At the PET-OMAD-S (machine-learned potential) level, Ni2GaAl3 (space group Pmmm) (at 3 GPa) shows a cell volume per atom of 14.4 A^3/atom. At the LDA level, tetragonal ScLuAl₂O₆ (space group I4̄2m) shows a cell volume per atom of 9.3 A^3/atom.